DFT results

gaseous SiH3Br⁻, doublet, anion of: bromosilane by ωB97X-D3(BJ) (remark: the ion is at best metastable) → zero-point energy 0.609 eV, lowest harmonic wavenumber 148 cm-1, highest harmonic wavenumber 2146 cm-1